First-principles data

At the r²SCAN molecular dynamics level, the Hf knock-on in hafnium dioxide (monoclinic baddeleyite structure, axes a < b < c, β = 99°, bonded to 7 O, 192-atom cell at 0 K, kicked about 3° off the line of one of its bonds, towards that neighbour, 3° from pointing at a bonded neighbour, 112° from the c axis, on a line that passes 0.2 Å from the O atom 2.0 Å ahead, one trajectory after a recoil of 51.4 eV) shows a displacement of the primary knock-on atom from its lattice site at 8.86 fs of 0.64 Å, a displacement of the primary knock-on atom from its lattice site at 13.08 fs of 0.91 Å, a displacement of the primary knock-on atom from its lattice site at 18.78 fs of 1.23 Å, a displacement of the primary knock-on atom from its lattice site at 27.5 fs of 1.66 Å, a displacement of the primary knock-on atom from its lattice site at 41.27 fs of 2.13 Å and a displacement of the primary knock-on atom from its lattice site at 62.6 fs of 2.59 Å.